Computed values

Within rev-vdW-DF2, interstitial O in the subsurface of Ni/Si-terminated NiSi(111) (axes b < a < c, the most weakly bound atom of an adsorbed layer of 5.2 O atoms/nm² (4 per cell), with the others left on the surface, most stable site 2.15 to 4.3 Å deep) (remark: the layer reconstructs the surface, and other reconstructions may be lower) is found to have a largest shift in a host atom's position caused by all oxygen atoms in the cell of 1.07 angstrom and a substrate deformation energy per supercell caused by all its O atoms of 2.48 eV.
Within rev-vdW-DF2, the TS geometry for migration of atomic hydrogen into Ir(111) (the most weakly bound atom of an adsorbed layer of 10.3 H atoms/nm² (6 per cell), with the others left on the surface, between its most stable site up to 2.15 Å deep and that 2.15 to 4.3 Å deep) is found to have a largest shift in a host atom's position caused by all hydrogen atoms in the cell of 0.13 angstrom and a substrate deformation energy per supercell caused by all its H atoms of 0.55 eV.
Within rev-vdW-DF2, F/Ru(0001) (1.7 F atoms per nm², energetically preferred site) is found to have a largest host-lattice atomic displacement u_max of 0.03 angstrom and a host deformation energy of 0.02 eV.
Within rev-vdW-DF2, atomic oxygen incorporated interstitially in tetragonal MoSi2 just below its Si-terminated (112) facet (1.2 O nm⁻², minimum-energy site for 2.15 Å ≤ depth ≤ 4.3 Å) is found to have a largest host-lattice atomic displacement u_max of 0.49 angstrom and a host deformation energy of 1.62 eV.
P at a subsurface interstitial site of Rh(110) (1.6 P nm⁻², minimum-energy site for 2.15 Å ≤ depth ≤ 4.3 Å) was studied in rev-vdW-DF2 (remark: metastable, as a structure with a displaced host atom lies lower), where its largest host-lattice atomic displacement u_max equals 0.39 angstrom and its host deformation energy equals 2.76 eV.
Within rev-vdW-DF2, the transition state for diffusion of O into the Al-terminated θ-CuAl2(001) surface (1.4 O atoms per nm², between the lowest-energy surface and subsurface (depth ≤ 2.15 Å) sites) is found to have a largest host-lattice atomic displacement u_max of 0.88 angstrom and a host deformation energy of 0.79 eV.
Within rev-vdW-DF2, interstitial fluorine beneath the stepped Mo(321) surface (1.8 F nm⁻², minimum-energy subsurface site no deeper than 2.15 Å) (remark: a host atom moved far off its site) is found to have a largest host-lattice atomic displacement u_max of 1.26 angstrom and a host deformation energy of 2.54 eV.
an interstitial Cl atom beneath the CoSi2(111) surface with Si termination (2.0 Cl nm⁻², minimum-energy subsurface site no deeper than 2.58 Å) was studied in rev-vdW-DF2 (remark: metastable, as a structure with a displaced host atom lies over 1 eV lower), where its largest host-lattice atomic displacement u_max equals 0.82 angstrom and its host deformation energy equals 3.75 eV.
the saddle point for H migration into the Si-terminated (011) surface of IrSi (axes b < a < c, 1.3 H atoms/nm², between its most stable site up to 2.15 Å deep and that 2.15 to 4.3 Å deep) was studied in rev-vdW-DF2 (remark: a whole plane shifted sideways, so it may depend on the slab's size), where its largest host-lattice atomic displacement u_max equals 0.46 angstrom and its host deformation energy equals 0.37 eV.
H at a subsurface interstitial site of Pt(111) (2.1 H nm⁻², minimum-energy site for 2.15 Å ≤ depth ≤ 4.3 Å) was studied in rev-vdW-DF2, where its largest host-lattice atomic displacement u_max equals 0.11 angstrom and its host deformation energy equals 0.16 eV.
the saddle point for N migration into the Si-terminated (111) surface of NiSi2 (nitrogen coverage 2.0 nm⁻², connecting the most favorable sites at most 2.58 Å and 2.58–5.16 Å beneath the surface) was studied in rev-vdW-DF2, where its largest host-lattice atomic displacement u_max equals 0.48 angstrom and its host deformation energy equals 1.38 eV.
the transition state for diffusion of O into the Cu(111) surface (2.0 O atoms/nm², between its most stable site on the surface and that up to 2.15 Å deep) was studied in rev-vdW-DF2, where its largest host-lattice atomic displacement u_max equals 0.38 angstrom and its host deformation energy equals 1.14 eV.
Within rev-vdW-DF2, the transition state for diffusion of P into the Al-terminated γ-TiAl(110) surface (indices of the four-atom cell, 1.5 P atoms/nm², between its most stable site up to 2.15 Å deep and that 2.15 to 5 Å deep) (remark: a whole plane shifted sideways, so it may depend on the slab's size) is found to have a largest host-lattice atomic displacement u_max of 0.85 angstrom and a host deformation energy of 3.29 eV.
Within rev-vdW-DF2, the transition state for diffusion of N into the Si-terminated C54-TiSi2(111) surface (axes a < b < c, the most weakly bound atom of an adsorbed layer of 4.4 N atoms/nm² (3 per cell), with the others left on the surface, between its most stable site on the surface and that up to 2.15 Å deep) (remark: the clean surface is partly reconstructed) is found to have a largest shift in a host atom's position caused by all nitrogen atoms in the cell of 0.62 angstrom and a substrate deformation energy per supercell caused by all its N atoms of 1.47 eV.
an adatom of oxygen on the Al3Sc(111) surface terminated by a mixed aluminum–scandium layer (weakest-bound O at 4.6 atoms/nm² (4/cell), most stable site, others still adsorbed) was studied in rev-vdW-DF2, where its largest shift in a host atom's position caused by all oxygen atoms in the cell equals 0.25 angstrom and its substrate deformation energy per supercell caused by all its O atoms equals 0.47 eV.